Computed values

DFT-r2SCAN run on PdRaO3 (#186) finished: lattice constant a = 5.857 Å, lattice constant c = 5.324 Å
DFT-r2SCAN run on PtRh2Mg (#123), Ca on the Mg site (Ca_Mg), 1 of 8 replaced finished: lattice constant a = 3.891 Å, lattice constant c = 3.891 Å, mean distance from the doped site to its 12 nearest neighbours = 2.813 Å, change in volume per atom = 1.462 %
DFT-HSE06 run on RbCN5O2 (#1), Si on the N site (Si_N) (site 4 of 5), 1 of 20 replaced finished: lattice constant a = 5.245 Å, lattice constant b = 6.872 Å, lattice constant c = 9.407 Å, mean distance from the doped site to its 2 nearest neighbours = 1.590 Å, change in volume per atom = 8.171 %
DFT-r2SCAN run on BiHfMg (#139) finished: lattice constant a = 4.389 Å, lattice constant c = 15.06 Å
DFT-r2SCAN run on RhIrLaSb2 (#129) finished: lattice constant a = 4.603 Å, lattice constant c = 10.35 Å, density = 10.27 g/cm³, mean distance to the nearest neighbour = 2.787 Å, shortest distance between two atoms = 2.607 Å
DFT-PBEsol run on CuBa2O3 (#71), Sn on the Cu site (Sn_Cu), 1 of 5 replaced finished: lattice constant a = 3.716 Å, lattice constant b = 4.285 Å, lattice constant c = 12.94 Å, mean distance from the doped site to its 4 nearest neighbours = 2.031 Å, change in volume per atom = 3.757 %
DFT-r2SCAN run on Ga8Sr3 (#12), Si on the Ga site (Si_Ga) (site 2 of 4), 1 of 24 replaced finished: lattice constant a = 6.301 Å, lattice constant b = 25.68 Å, lattice constant c = 4.316 Å, mean distance from the doped site to its 3 nearest neighbours = 2.462 Å, change in volume per atom = -0.606 %
DFT-r2SCAN run on GaZnY (#186) finished: lattice constant a = 4.380 Å, lattice constant c = 7.204 Å
DFT-r2SCAN run on Al2MgO4 spinel, Ge on the Al site (Ge_Al), 1 of 16 replaced finished: lattice constant a = 8.124 Å, mean distance from the doped site to its 6 nearest neighbours = 2.066 Å, change in volume per atom = 1.452 %
DFT-HSE06 run on FeSeS (#198) finished: lattice constant a = 5.608 Å, density = 6.284 g/cm³, mean distance to the nearest neighbour = 2.264 Å, shortest distance between two atoms = 2.244 Å
DFT-r2SCAN run on Pd8Si2P (#12) finished: lattice constant a = 14.68 Å, lattice constant b = 4.021 Å, lattice constant c = 5.597 Å, density = 9.873 g/cm³, mean distance to the nearest neighbour = 2.390 Å, β of the conventional cell = 107.1 °
DFT-r2SCAN run on TiAg3NaSe4 (#215), Cl on the Se site (Cl_Se), 1 of 16 replaced finished: lattice constant a = 6.260 Å, mean distance from the doped site to its 5 nearest neighbours = 2.876 Å, change in volume per atom = 0.969 %
DFT-HSE06 run on Ag2ThNa2Se4 (#12) finished: lattice constant a = 15.54 Å, lattice constant b = 4.244 Å, lattice constant c = 7.899 Å, density = 5.806 g/cm³, mean distance to the nearest neighbour = 2.771 Å, β of the conventional cell = 117.3 °
DFT-r2SCAN run on InTlCu2S4 (#82), Cd on the In site (Cd_In), 1 of 4 replaced finished: lattice constant a = 5.557 Å, lattice constant c = 11.23 Å, mean distance from the doped site to its 4 nearest neighbours = 2.538 Å, change in volume per atom = -0.289 %
DFT-r2SCAN run on chalcopyrite InAgS2 finished: lattice constant a = 5.894 Å, lattice constant c = 11.32 Å; vs experimental value: a = 5.82 Å (chalcopyrite, 300 K)
DFT-PBEsol run on TiEuO3Cl (#12) finished: lattice constant a = 9.725 Å, lattice constant b = 3.882 Å, lattice constant c = 10.02 Å, density = 5.195 g/cm³, mean distance to the nearest neighbour = 2.103 Å, β of the conventional cell = 106.7 °
DFT-r2SCAN run on Hf2BTe (#166) finished: lattice constant a = 3.626 Å, lattice constant c = 19.93 Å
DFT-r2SCAN run on GaRu4Nb3 (#166), Pd on the Ru site (Pd_Ru) (next to 3 Ga, 5 Nb and 6 Ru), 3.57% Pd substitution finished: lattice constant a = 4.394 Å, lattice constant c = 21.92 Å, mean distance from the doped site to its 14 nearest neighbours = 2.920 Å, change in volume per atom = 0.729 %
DFT-r2SCAN run on In2Mg5Sr (#71), Al on the In site (Al_In), 1 of 6 replaced finished: lattice constant a = 4.570 Å, lattice constant b = 8.495 Å, lattice constant c = 10.89 Å, mean distance from the doped site to its 7 nearest neighbours = 2.894 Å, change in volume per atom = -0.939 %
DFT-HSE06 run on Ba6S5Te (#12), P on the Te site (P_Te), 1 of 4 replaced finished: lattice constant a = 7.979 Å, lattice constant b = 13.81 Å, lattice constant c = 7.935 Å, mean distance from the doped site to its 6 nearest neighbours = 3.291 Å, change in volume per atom = -0.872 %
DFT-r2SCAN run on OII-HfO2, Si on the Hf site (Si_Hf), 1 of 16 replaced finished: lattice constant a = 5.495 Å, lattice constant b = 3.374 Å, lattice constant c = 6.493 Å, mean distance from the doped site to its 9 nearest neighbours = 2.253 Å, change in volume per atom = 1.169 %
DFT-r2SCAN run on Al2Ir2FeMnHf2 (#115), Zn on the Mn site (Zn_Mn), 1 of 4 replaced finished: lattice constant a = 4.407 Å, lattice constant c = 6.307 Å, mean distance from the doped site to its 8 nearest neighbours = 2.727 Å, change in volume per atom = -0.158 %
DFT-r2SCAN run on InGa3P4 (Amm2), Mg substituting for In, 1 in 4 finished: lattice constant a = 3.901 Å, lattice constant b = 7.872 Å, lattice constant c = 11.19 Å, mean distance from the doped site to its 4 nearest neighbours = 2.462 Å, change in volume per atom = -0.530 %
DFT-r2SCAN run on anti-K2NiF4-type Bi2Ca4O, Se on the Bi site (Se_Bi), 1 of 10 replaced finished: lattice constant a = 4.709 Å, lattice constant c = 16.54 Å, mean distance from the doped site to its 9 nearest neighbours = 3.267 Å, change in volume per atom = -0.927 %
DFT-HSE06 run on double perovskite PtLa2MgO6, Cu on the Mg site (Cu_Mg), 1 of 4 replaced finished: lattice constant a = 5.536 Å, lattice constant b = 5.624 Å, lattice constant c = 9.695 Å, mean distance from the doped site to its 6 nearest neighbours = 2.082 Å, change in volume per atom = 0.185 %
DFT-r2SCAN run on AlPd2Sr (#166), Ca on the Sr site (Ca_Sr), 1 of 8 replaced finished: lattice constant a = 4.343 Å, lattice constant c = 16.09 Å, mean distance from the doped site to its 14 nearest neighbours = 3.417 Å, change in volume per atom = -1.015 %
DFT-r2SCAN run on MnLi2Br4 (#65), Cd on the Li site (Cd_Li), 1 of 8 replaced finished: lattice constant a = 7.976 Å, lattice constant b = 11.20 Å, lattice constant c = 3.909 Å, mean distance from the doped site to its 6 nearest neighbours = 2.975 Å, change in volume per atom = 4.763 %
DFT-PBEsol run on CrN (#139), H on the N site (H_N), 1 of 16 replaced finished: lattice constant a = 2.881 Å, lattice constant c = 4.028 Å, mean distance from the doped site to its 6 nearest neighbours = 2.031 Å, change in volume per atom = -1.128 %
DFT-PBEsol run on thortveitite-type In2Ge2O7 (C2/m), Pt substituting for Ge, 1 in 6 finished: lattice constant a = 6.545 Å, lattice constant b = 8.883 Å, lattice constant c = 5.061 Å, mean distance from the doped site to its 4 nearest neighbours = 1.944 Å, change in volume per atom = 0.581 %
DFT-r2SCAN run on Hg2MgTe3 (#44) finished: lattice constant a = 4.638 Å, lattice constant b = 13.87 Å, lattice constant c = 6.511 Å
DFT-HSE06 run on anticotunnite Li2O, As on the O site (As_O), 1 of 16 replaced finished: lattice constant a = 5.208 Å, lattice constant b = 3.152 Å, lattice constant c = 6.047 Å, mean distance from the doped site to its 7 nearest neighbours = 2.397 Å, change in volume per atom = 9.750 %
DFT-r2SCAN run on HfZrMoIr (F-43m) finished: lattice constant a = 6.563 Å, density = 13.11 g/cm³, mean distance to the nearest neighbour = 2.842 Å, mean distance from Mo to its 8 nearest neighbours = 2.842 Å